Computed values

1. amorphous In-Zn oxide (In:Zn = 1:2), 84 O atoms, defect-free, quenched sample 5: r²SCAN (remark: such values missed their lab check; a learned potential made the glass) mean absolute C_Q(¹⁷O) (all sites) 2.55 MHz, mean absolute ¹⁷O C_Q of the 9 OM3 sites (M = metal) 4.13 MHz, mean absolute ¹⁷O C_Q of the 73 OM4 sites (M = metal) 2.37 MHz
2. non-crystalline In–Ga–Zn oxide with [In]:[Ga]:[Zn] = 1:3:2, 96 O atoms, defect-free, quenched sample 8: r²SCAN (remark: such values missed their lab check; a learned potential made the glass) mean absolute C_Q(¹⁷O) (all sites) 4.11 MHz, mean absolute ¹⁷O C_Q of the 66 OM3 sites (M = metal) 4.76 MHz, mean absolute ¹⁷O C_Q of the 29 OM4 sites (M = metal) 2.62 MHz